## ZrZn2 (space group P6/mmm)
DFT (PBE) results
formation enthalpy: -0.3 eV per atom
experiment: ZrZn2 (Fd-3m): formation enthalpy = -148 kJ/mol (298 K)

## Mg5Cd4Bi6 (space group C2/m)
DFT (r2SCAN) results
formation enthalpy: -0.1 eV per atom

## lithium iodide (LiI) (space group Cmcm)
r2SCAN+rVV10 results
formation enthalpy: -1.3 eV per atom
experiment: LiI (Fm-3m): formation enthalpy = -64.8 kcal/mol (single crystal, 298 K)

## LuAlSi (space group Cmcm)
DFT (PBE) results
formation enthalpy: -0.6 eV per atom